Simulation summary

compound	symmetry	case	method	remark	ω<sub>max</sub>(Γ) [cm^-1]
TiMoP2	P-3m1	-	SOGGA	without LO-TO splitting	427
Mg2ZnCdPt2O8	Imm2	-1% uniaxial strain along [010]	GGA-PBEsol	without LO-TO splitting	674
IrAg7	Fm-3m	-	PET-OMat-S (machine-learned potential)	without LO-TO splitting	177
Ni5Al	Cmmm	-4.5% uniaxial strain along [001]	GGA-PBEsol	without LO-TO splitting	356
Ag<sub>3</sub>Pd<sub>5</sub>	Cmmm, No. 65	+1.6% uniaxial strain along [010]	GGA-PBEsol	without LO-TO splitting	212
CaRbCsH<sub>4</sub>	I4mm, No. 107	+1.5% shear strain between [100] and [001]	r²SCAN	without LO-TO splitting	1095
AuKS	Cmcm, No. 63	-	GGA-PBEsol	without LO-TO splitting	332
Zr<sub>2</sub>ScN<sub>3</sub>	P-3m1, No. 164	-	PET-OMat-S (machine-learned potential)	without LO-TO splitting	529